First-principles data

Mg2Au6Sn (C2/m, No. 12) was studied in DFT (r2SCAN), where its real relative permittivity (n² − k²) at 633 nm equals -20 and its imaginary part of the dielectric function at 633 nm equals 16. CuSb2Xe4F20 (I-4, No. 82) was studied in r2SCAN+U+rVV10, where its Xe 5p orbital occupancy per atom equals 4.6, its xenon 5p band centre (filled states only, valence band top at zero) equals -1.91 eV, its F 2p orbital occupancy per atom equals 5.6 and its fluorine 2p band centre (filled states only, valence band top at zero) equals -2.35 eV. MnCl3F4 (P-1, No. 2) was studied in hybrid DFT (HSE06), where its calculated energy gap equals 0.00 eV. Within r2SCAN shifted to the HSE06 gap, Rb4U5O16Cl2 (P21/c) is found to have a long-wavelength limit of the optical refractive index n∞ of 1.87, a high-frequency relative permittivity of 3.49, an index of refraction at 589 nm of 1.91, an optical anisotropy Δn in the long-wavelength limit of 0.020, a birefringence at a wavelength of 589 nm of 0.020 and a constringence of 25.